At the HISS level, CoPt3Ni2Si3 [Imm2] (+1.5% uniaxial strain along [001], other dimensions held) shows a computed band gap E$_{g}$ of 0.0 eV.

At the PBEsol+DMFT level, TiTaCo$_{3}$Cu [R3m, no. 160] shows a computed band gap E$_{g}$ of 0.0 eV.

In the lab, unstrained NbIr (phase not stated) shows a band gap of 0 eV (a metal, no gap). At the HSEsol level, NbIr [P4/mmm, no. 123] (uniaxial [001] strain of +2%, laterally clamped) shows a computed band gap E$_{g}$ of 0.0 eV.

According to DFT (r2SCAN), HfCo6Ge6 [P6/mmm] (+0.8% biaxial strain in the (10-10) plane) has a computed band gap E$_{g}$ of 0.0 eV.

According to hybrid DFT (HSE06), NbPdSi [Pnma, no. 62] (uniaxial [100] strain of +2%, laterally clamped) has a computed band gap E$_{g}$ of 0.0 eV.

According to DFT (LDA), CsZn4N2As [P4/mmm] has a computed band gap E$_{g}$ of 0.0 eV.

Experiment gives unstrained CaO (rocksalt, Fm-3m) a band gap of 6.9 eV. According to hybrid DFT (HSE06), rock-salt CaO ((110) in-plane biaxial strain of -3.6%) has a computed band gap E$_{g}$ of 5.1 eV.

According to hybrid DFT (HSE06), Fe$_{3}$Pt$_{2}$Ni [C2/m, no. 12] (at a pressure of 9 GPa) has a computed band gap E$_{g}$ of 0.0 eV.

According to hybrid DFT (HSE06), Cd6S2SeTe3 [P3m1] has a computed band gap E$_{g}$ of 1.0 eV.

At the evGW@r2SCAN level, In$_{2}$HfSiO$_{7}$ [Cm, no. 8] (+0.8% [001] uniaxial strain) shows a computed band gap E$_{g}$ of 5.5 eV.

At the DFT (r2SCAN) level, TiNi$_{4}$Al$_{5}$ [P4/mmm, no. 123] ((001) in-plane biaxial strain of +1%) shows a computed band gap E$_{g}$ of 0.0 eV.

According to DFT (PBEsol), Co$_{3}$CuAl$_{4}$ [Pmmm, no. 47] (constrained to the Rh$_{3}$CuAl$_{4}$ lattice) has a computed band gap E$_{g}$ of 0.0 eV.

At the evGW0@PBEsol level, Cs$_{3}$K$_{2}$AgSb$_{2}$ [R$\bar{3}$m, no. 166] ((10$\bar{1}$0) in-plane biaxial strain of -3.6%, no out-of-plane cell relaxation) shows a computed band gap E$_{g}$ of 2.2 eV.

At the rVV10 level, NbPt$_{4}$Se$_{8}$Te$_{2}$ [P3m1, no. 156] (at a pressure of 1 GPa) shows a computed band gap E$_{g}$ of 0.0 eV.

At the M06-2X level, Cd$_{2}$Al$_{3}$GaTe$_{8}$ [C2, no. 5] shows a computed band gap E$_{g}$ of 4.7 eV.

According to optB86b-vdW, C$_{2}$N$_{2}$Te$_{3}$ [Pnma, no. 62] has a computed band gap E$_{g}$ of 1.4 eV.